Calculations on a Zn atom (bonded to 4 O at 1.84 to 2.03 Å) in low-density non-crystalline InGaZnO4 (mass density 5.53 g/cm³) (pristine, quenched model 7) with HSE06 on r2SCAN geometries (remark: such values missed their lab check; a learned potential made the glass) yield a ⁶⁷Zn quadrupole coupling C_Q (eQV_zz/h) of -31.7 MHz.